Simulation summary

At the PBE0-D3(BJ)//ωB97X-D3(BJ) level, gaseous AlCl (name: aluminium monochloride) (remark: not checked against measurements; more diffuse functions might bind the anion more) shows an adiabatic electron affinity of 0.27 eV and an anion vertical detachment energy of 0.35 eV.
According to r²SCAN+rVV10, non-polar orthorhombic (Pbcn) HfO2 with N on 9.38% of the anion sites and compensating vacancies on 4.69% of the O sites (Hf<sub>32</sub>O<sub>55</sub>N<sub>6</sub> supercell, zero stress) has an effective coordination number of Hf of 5.6, a mean bond length of Hf of 2.080 Å, an effective coordination number of O of 2.9, a mean bond length of O of 2.083 Å, an effective coordination number of N of 3.1 and a mean bond length of N of 2.060 Å.
At the ωB97M-V//ωB97X-D3(BJ) level, the Mo(CF<sub>3</sub>)Cl<sub>4</sub> + Cl⁺ + 2e⁻ channel in the electron ionization of gas-phase Mo(CF<sub>3</sub>)Cl<sub>5</sub> (remark: not checked against measurements) shows a thermochemical threshold energy at 0 K of 14.23 eV.
According to optB88-vdW//r²SCAN+rVV10, the reaction Ta(NtBu)(NMe2)3 → C10H26N4Ta* + H* (by C-H scission; Ta(NtBu)(NMe2)3 = (tert-butylimido)tris(dimethylamido)tantalum) at a full inhibitor layer of butanethiol (bound by BuSH → C4H9* + S* + ½ H2; 2.7 per nm²) on clean W(110) (1.48 nm² periodic slab model) (remark: not checked against measurements) has a transition-state energy (relative to the separated reactants) of -0.01 eV, an activation barrier (from the adsorbed state) of 1.15 eV, a shift of the transition-state energy by the inhibitor (inhibited less uninhibited surface, each at its best site) of 3.25 eV and a reaction energy (from the separated reactants to the adsorbed products) of -0.42 eV.
According to ωB97X-D3(BJ), the transition state of the gas-phase protolysis WOF4 + HI → WOF3I + HF (singlet path) has a W-F distance (breaking bond) of 2.07 Å, a W-F Mayer bond order (breaking bond) of 0.53, a H-I distance (breaking bond) of 1.89 Å, a H-I Mayer bond order (breaking bond) of 0.52, a W-I distance (forming bond) of 2.96 Å and a W-I Mayer bond order (forming bond) of 0.50.
According to TASK, V_O+2H near the interface of a-SiO<sub>2</sub> on a-InGaZnO<sub>4</sub> (model 2) (depth in a-InGaZnO<sub>4</sub> = 1.3 Å, relative to interface 2) (remark: one site in one model; shallow levels aren't counted; the passivant doesn't stay bonded at the defect) has a stable charge with the Fermi level at the VBM of amorphous InGaZnO4 of 4 e and a stable charge with the Fermi level at the CBM of amorphous InGaZnO4 of 0.00 e.
According to r²SCAN+rVV10, WCl<sub>5</sub> on amorphous SiO<sub>2</sub> with 4.1 Si-CH<sub>3</sub> groups/nm² (intact molecule, surface coverage 0.69 nm^-2) (remark: not checked against measurements; one small patch, and a learned potential made the glass) has an adsorption energy (negative if bound) of -0.58 eV.
According to hybrid DFT (HSE06), a Ca<sub>W</sub> center in 2H-tungsten diselenide (each chemical potential set to the energy per atom of the pure element) (remark: a hybrid suits this metal reservoir poorly; not checked against measurements) has a formation energy with Fermi level in mid gap of 1.65 eV, a most stable charge with Fermi level in mid gap of -1 e, a formation energy with Fermi level at valence band top (charge 0) of 2.16 eV, a formation energy with Fermi level at valence band top (charge -1) of 2.41 eV and a formation energy with Fermi level at valence band top (charge -2) of 3.50 eV.
According to CCSD(T)//ωB97X-D3(BJ), the gas-phase dissociation AlCl2(NEtMe) → AlCl(NEtMe) + Cl (remark: not checked against measurements) has a bond dissociation energy at 0 K of 5.12 eV.
According to r²SCAN+rVV10, the reaction Cl(g) → Cl(surface) on Cl-adsorbed Al(111) (θ = 10.9 Cl/nm², initially adsorbate-free surface) (in-plane supercell area: 0.83 nm2) (remark: this method missed its lab check; a rebuilt layer, which a real surface needn't reach) has a mean reaction energy (from zero up to this coverage) of -3.65 eV.
According to rev-vdW-DF2, CNH<sub>2</sub>(ads) → CNH(ads) + H(ads) on Si-terminated NbSi<sub>2</sub>(10-12) (remark: the surface itself rearranges) has a N-H distance in the transition state (breaking bond) of 1.47 Å, a magnitude of the transition state's imaginary frequency (rigid slab) of 1376 cm-1, a net Bader charge on the adsorbate in the transition state of -1.37 e and a zero-point correction to the forward barrier of -0.23 eV.
At the r²SCAN+rVV10 level, the reaction HCl(g) → HCl(surface, split or whole) on β-Si<sub>3</sub>N<sub>4</sub>(0001) surface with NH<sub>2</sub> and NH densities of 6.0 and 6.0 per nm², after 0.7 HCl per nm² were adsorbed (in-plane supercell area: 1.50 nm2) (remark: not checked against measurements) shows a mean reaction energy (from zero up to this coverage) of -1.07 eV.